Computed values

Compound & Space group & Case & Method & Remark & Maximum zone-center phonon frequency (no LO-TO splitting) [cm⁻¹] \\
\hline
BN (boron nitride) & - & 2D slab & Tersoff (force field) & without LO-TO splitting & 1665 \\
ZrTiSiGe & Pm & - & PET-OMAD-S (machine-learned potential) & without LO-TO splitting & 372 \\
Ba2TiTaO6 & P4/mmm, #123 & [100]–[001] shear strain: +2.25% & DFT-PBE & without LO-TO splitting & 584 \\
Hf3Si3N8 & R3, #146 & - & MACE-MPA-0 (machine-learned potential) & without LO-TO splitting & 783 \\
PbSnCl4 & R-3m, #166 & - & DFT-PBE & without LO-TO splitting & 170 \\
SnGeSi4N8 & Pm & - & GFN1-xTB (tight binding) & without LO-TO splitting & 939 \\
NaAgO2 & C2/m, #12 & [010]–[100] shear strain: +4.5% & vdW-DF-C09 & without LO-TO splitting & 560 \\
Cr2NbN3 & Immm, #71 & - & MACE-MPA-0 (machine-learned potential) & without LO-TO splitting & 482 \\
Hg4SSe2Te & Amm2 & - & Stillinger-Weber (force field) & without LO-TO splitting & 324 \\
NaMgBi & P4/nmm & - & DFT-PBEsol & without LO-TO splitting & 261 \\
TiSi2C3 & I-4m2, #119 & (001)-plane biaxial strain: +2% & DFT-PBE & without LO-TO splitting & 782 \\
L12 PtNi3 & - & at the lattice parameters of PtCu3 & DFT-PBE & without LO-TO splitting & 211 \\